crystal	space group	method	result	measured
PtRhNi2W	No. 11	DFT-r2SCAN	PDOS(EF) of tungsten 5d orbitals per eV per atom of W 0.61; PDOS(EF) of nickel 3d orbitals per eV per atom of Ni 0.54; PDOS(EF) of rhodium 4d orbitals per eV per atom of Rh 0.97; PDOS(EF) of platinum 5d orbitals per eV per atom of Pt 0.44	-
FeS2C2N2	No. 12	DFT-HSE06	theoretical smallest direct gap 2.97 eV	-
Co3Zr2Mg	No. 123	DFT-r2SCAN	C11 190 GPa; C12 66.7 GPa; C13 58.3 GPa; C33 189 GPa; C44 59.2 GPa; C66 78.1 GPa	-
MnCa5P4	No. 8	DFT-r2SCAN	splitting between the top valence band and the next same-spin band 0.02 eV	-
ZnSc3N	No. 167	DFT-r2SCAN	spectral reflectance R(λ) at 450 nm 45 %; spectral reflectance R(λ) at 550 nm 45 %; spectral reflectance R(λ) at 633 nm 45 %; spectral reflectance R(λ) at 650 nm 45 %	-
Y6GeAs2Te3	No. 12	r²SCAN+rVV10	average Bader volume per Y atom 16.4 Å3; average Bader volume per Ge atom 35.2 Å3; average Bader volume per As atom 34.3 Å3; average Bader volume per Te atom 40.1 Å3	-
PtMgLa3	No. 12	DFT-r2SCAN	shear modulus of elasticity 8.4 GPa; E 23.3 GPa; Poisson's ratio 0.39; density 6.91 g/cc; incompressibility K 33.6 GPa; AU 11	-
In5AgY	No. 123	DFT-r2SCAN	ρλ along the worst axis 18.3 ×10⁻¹⁶ Ω m²	-
BaTiRhP2	I-4m2	DFT-r2SCAN	ε″ (interband, 0.5 eV) 15; ε″ (interband, 0.75 eV) 19; ε″ (interband, 1 eV) 17; ε″ (interband, 1.25 eV) 13; ε″ (interband, 1.5 eV) 11; ε″ (interband, 2 eV) 7.2	-
Rb3BAs2	No. 15	r²SCAN+rVV10	formation energy relative to the convex hull 0.0 meV per atom; crystal binding energy relative to isolated atoms 2.99 eV per atom; density 3.41 g/cc	density = 3.334 g/cm³ (monoclinic, single crystal, X-ray density)
Au4BaSb4	No. 86	r²SCAN+rVV10	electronic density of states at the Fermi level N(EF) 0.30 per eV per atom	-
InPtRhLa	No. 187	DFT-r2SCAN	spectral width of the indefinite-permittivity range 0.00 eV; absorptive part ε2 of the interband dielectric function averaged from 800 to 2500 nm 41	-